Computed values

According to transition-state theory on rev-vdW-DF2//r²SCAN+rVV10, the reaction O-SiMe2(NMe2)* + N2H4 → O-SiMe2(NHNH2)* + HNMe2 (co-reactant's ligand exchange; following O-H* + SiMe2(NMe2)2 → O-SiMe2(NMe2)* + HNMe2; the grafted Si is bonded to one O of the surface) on hydroxylated α-cristobalite SiO2(101) with 4.9 single silanols per nm² (A = 1.63 nm² per surface cell) (remark: r2SCAN+rVV10 missed its lab check on barriers; a higher saddle may lie on the way) has a log10 of the rate constant of crossing the barrier in s⁻¹ (from the adsorbed state, 100 °C) of -4.3, a log10 of the rate constant of crossing the barrier in s⁻¹ (from the adsorbed state, 200 °C) of -0.8, a log10 of the rate constant of crossing the barrier in s⁻¹ (from the adsorbed state, 300 °C) of 1.4 and a log10 of the rate constant of crossing the barrier in s⁻¹ (from the adsorbed state, 400 °C) of 3.0. At the transition-state theory on rev-vdW-DF2//r²SCAN+rVV10 level, the reaction H2O(g) → OH* + H* (dissociative adsorption) at the two atoms of one dimer (bare Si and bare Si) on silicon (001)-2x1 passivated with chlorine except at the sites involved (in-plane supercell area of 2.36 nm²) (remark: r2SCAN+rVV10 missed its lab check on barriers) shows a log10 of the rate constant of crossing the barrier in s⁻¹ (from the adsorbed state, 400 °C) of 10.4, a log10 of the rate constant of crossing the barrier in s⁻¹ (from the adsorbed state, 600 °C) of 11.0, a log10 of the rate constant of crossing the barrier in s⁻¹ (from the adsorbed state, 800 °C) of 11.4 and a log10 of the rate constant of crossing the barrier in s⁻¹ (from the adsorbed state, 1000 °C) of 11.6. At the transition-state theory on r²SCAN+rVV10 level, the reaction SiH2Cl2(g) → SiHCl2* + H* (dissociative adsorption) at the two atoms of one dimer (bare Si and bare Si) on clean Si(001)-(2×1) with one Ge substituted at the closest like top-layer site that is not bonded to the reaction site (A = 2.36 nm² per surface cell) (remark: this method missed its lab check on barriers) shows a log10 of the rate constant of crossing the barrier in s⁻¹ (from the adsorbed state, 800 °C) of 10.8 and a log10 of the rate constant of crossing the barrier in s⁻¹ (from the adsorbed state, 1000 °C) of 11.0.